Calculated properties

DFT (PBEsol) predicts that the point defect Y_U in USi3 (uranium trisilicide) (Pm-3m, No. 221) (1 in 8) has an a-axis length of 3.994 angstrom, a ⟨d⟩ from the doped site to its 12 NNs of 2.838 angstrom and a per-atom volume change ΔV/V_0 of 0.714 %.
r2SCAN meta-GGA gives the point defect W_Ta (site 1 of 2) in Ta2MoAlN2 (P21/m, No. 11) (1 in 8) an a-axis length of 5.915 angstrom, a b lattice parameter of 3.110 angstrom, a c of 7.945 angstrom, a ⟨d⟩ from the doped site to its 5 NNs of 2.208 angstrom and a per-atom volume change ΔV/V_0 of -0.490 %.
r2SCAN meta-GGA gives Hf2Zr2CN (Cmmm) an a-axis length of 7.580 angstrom, a b lattice parameter of 7.710 angstrom and a c of 3.330 angstrom.
r2SCAN meta-GGA gives Fe2PdB2 (P4/mbm) an a-axis length of 5.642 angstrom, a c of 3.055 angstrom, a mass per unit volume of 8.187 g cm⁻³, a mean nearest-neighbor separation of 2.055 angstrom and a mean Pd–neighbor distance (4 nearest neighbors) of 2.279 angstrom.
r2SCAN meta-GGA gives the point defect Pb_Ir in NbIr3 (Pm-3m, No. 221) (1 in 24) an a-axis length of 3.923 angstrom, a ⟨d⟩ from the doped site to its 12 NNs of 2.855 angstrom and a per-atom volume change ΔV/V_0 of 1.813 %.
r2SCAN meta-GGA gives the point defect Y_Ta (site 1 of 2) in BiTaO4 (bismuth tantalate) (P-1, No. 2) (1 in 4) an a-axis length of 5.457 angstrom, a b lattice parameter of 7.967 angstrom, a c of 7.749 angstrom, a ⟨d⟩ from the doped site to its 6 NNs of 2.241 angstrom and a per-atom volume change ΔV/V_0 of 1.587 %.
HSE06 hybrid DFT gives the point defect Ag_Y in beta-yttrium disilicate (C2/m, No. 12) (25% Ag) an a-axis length of 6.797 angstrom, a b lattice parameter of 8.907 angstrom, a c of 4.729 angstrom, a ⟨d⟩ from the doped site to its 6 NNs of 2.209 angstrom and a per-atom volume change ΔV/V_0 of -2.018 %.
r2SCAN meta-GGA gives Li substituting for Zn (next to 4 S) in Mg2Zn2S3Se (R3m) (1 in 8) an a-axis length of 3.930 angstrom, a c of 39.26 angstrom, a ⟨d⟩ from the doped site to its 4 NNs of 2.421 angstrom and a per-atom volume change ΔV/V_0 of 0.032 %.
r2SCAN meta-GGA gives HfTa3C4 (Cmmm, No. 65) an a-axis length of 6.365 angstrom, a b lattice parameter of 9.007 angstrom and a c of 3.181 angstrom.
HSE06 hybrid DFT predicts that Fe substituting for Cr (site 2 of 2) in RbCrCl3 (C2/c) (1 in 8) (remark: not the ground state) has an a-axis length of 12.45 angstrom, a b lattice parameter of 7.123 angstrom, a c of 12.90 angstrom, a ⟨d⟩ from the doped site to its 4 NNs of 2.478 angstrom and a per-atom volume change ΔV/V_0 of -0.631 %.
r2SCAN meta-GGA predicts that ordered Hg0.4Cd0.6S0.6Te0.4 (Cm, No. 8) has an a-axis length of 7.530 angstrom, a b lattice parameter of 4.360 angstrom, a c of 18.02 angstrom, a mass per unit volume of 6.176 g cm⁻³, a mean nearest-neighbor separation of 2.604 angstrom and a mean Cd–neighbor distance (4 nearest neighbors) of 2.660 angstrom.
r2SCAN meta-GGA predicts that AuAg4Sn (Amm2, No. 38) has an a-axis length of 4.741 angstrom, a b lattice parameter of 3.115 angstrom, a c of 15.03 angstrom, a mass per unit volume of 11.18 g cm⁻³, a mean nearest-neighbor separation of 2.895 angstrom and a shortest interatomic distance d_min of 2.859 angstrom.
DFT (PBEsol) predicts that Mo substituting for Fe (site 1 of 4) in MnFe4PdNi4 (P4mm) (25% Mo) has an a-axis length of 2.570 angstrom, a c of 17.90 angstrom, a ⟨d⟩ from the doped site to its 12 NNs of 2.613 angstrom and a per-atom volume change ΔV/V_0 of 3.528 %.
HSE06 hybrid DFT gives the point defect Sb_O in sinoite (disilicon dinitride oxide) (8.33% Sb) an a-axis length of 9.053 angstrom, a b lattice parameter of 5.512 angstrom, a c of 4.855 angstrom, a ⟨d⟩ from the doped site to its 2 NNs of 2.426 angstrom and a per-atom volume change ΔV/V_0 of 1.876 %.
r2SCAN meta-GGA gives the point defect Sb_Te (site 5 of 6) in MgZn5Te6 (P3m1, No. 156) (1 in 18) an a-axis length of 4.341 angstrom, a c of 21.58 angstrom, a ⟨d⟩ from the doped site to its 4 NNs of 2.602 angstrom and a per-atom volume change ΔV/V_0 of -0.206 %.
r2SCAN meta-GGA predicts that the point defect Nb_Cu in chalcopyrite copper gallium diselenide (1 in 10) has an a-axis length of 5.638 angstrom, a c of 11.20 angstrom, a ⟨d⟩ from the doped site to its 4 NNs of 2.495 angstrom and a per-atom volume change ΔV/V_0 of 2.039 %.
r2SCAN meta-GGA gives the point defect Ta_Zr (site 1 of 2) in Ba2Zr3O8 (C2/m, No. 12) (1 in 6) an a-axis length of 12.56 angstrom, a b lattice parameter of 6.654 angstrom, a c of 5.449 angstrom, a ⟨d⟩ from the doped site to its 6 NNs of 2.020 angstrom and a per-atom volume change ΔV/V_0 of -1.270 %.
r2SCAN meta-GGA predicts that the point defect Ga_Ge in LaTaGe (P4/nmm, No. 129) (1 in 8) has an a-axis length of 4.082 angstrom, a c of 8.484 angstrom, a ⟨d⟩ from the doped site to its 8 NNs of 2.926 angstrom and a per-atom volume change ΔV/V_0 of 0.601 %.
r2SCAN meta-GGA gives Zr7CrN8 (R-3m) an a-axis length of 3.217 angstrom and a c of 62.40 angstrom.
HSE06 hybrid DFT predicts that Ti2FePtSb2 (I-42d) has an a-axis length of 6.022 angstrom, a c of 11.89 angstrom, a mass per unit volume of 9.091 g cm⁻³, a mean nearest-neighbor separation of 2.558 angstrom and a shortest interatomic distance d_min of 2.536 angstrom.
HSE06 hybrid DFT predicts that InAl3N4 (P21) has an a-axis length of 5.556 angstrom, a b lattice parameter of 5.133 angstrom and a c of 6.431 angstrom.
r2SCAN meta-GGA gives Hf2Sn (I4/mcm) an a-axis length of 6.873 angstrom, a c of 5.585 angstrom, a mass per unit volume of 11.98 g cm⁻³, a mean nearest-neighbor separation of 2.866 angstrom and a shortest interatomic distance d_min of 2.792 angstrom.
r2SCAN meta-GGA predicts that Ti2V2Ir (I4/mmm) has an a-axis length of 3.062 angstrom, a c of 15.47 angstrom, a mass per unit volume of 8.920 g cm⁻³, a mean nearest-neighbor separation of 2.628 angstrom and a shortest interatomic distance d_min of 2.539 angstrom.
r2SCAN meta-GGA predicts that Sn substituting for Pt in PtIn2 (Fm-3m) (1 in 8) has an a-axis length of 6.472 angstrom, a ⟨d⟩ from the doped site to its 8 NNs of 2.981 angstrom and a per-atom volume change ΔV/V_0 of 3.224 %.